Simulation summary

crystal; space group; functional; calculated band gap [eV]
SbNO; Cc, no. 9; HSE06; 2.69
PbCdS2; Amm2, no. 38; rVV10; 0.00